Calculated properties

With r2SCAN+rVV10, we obtain for a Mo atom (bonded to 2 O and 2 Cl, and to O of the surface) of intact adsorbed MoO2Cl2 on (2×1)-reconstructed Ge(100) surface with one Ge–OH and one Ge–H per dimer, all Ge–OH on the same side of the row (adsorbed at a surface density of 0.78 × 10¹⁴ per cm²) a bond length Mo-O of 1.70 Å, a shortest bond length Mo-Cl of 2.28 Å, a longest bond length Mo-Cl of 2.33 Å, a bond length Mo-O (to the surface) of 2.19 Å and a height above the adsorbate-free surface's top heavy atom of 0.9 Å.